Formula; Case; Functional; Remark; net Bader charge of the selenium atom under attack [e]; AIM charge on the departing selenium atom [e]; Bader charge q of the attacking H from the incoming molecule [e]; Bader charge q(H) of the transferred atom [e]
amorphous As2Se3; reaction Se-Se + H2 → Se-H + H-Se of one molecule with one Se-Se bond, at one 2.37 Å bond picked for a low transition state, with the attacked Se bonded to 1 Se and 1 As, and the leaving Se to 1 Se and 1 As at an angle of 86° to the bond, at the transition state; r²SCAN+rVV10; "a learned potential made the glass; other bonds change too"; -0.08; -0.29; -0.11; 0.13